Simulation summary

DFT-r2SCAN predicts that InScBa2O5 (P4/nmm) has a calculated minimum direct band gap of 2.37 eV.
DFT-HSE06 gives CuMg2O2Cl (R-3m) a calculated minimum direct band gap of 4.25 eV.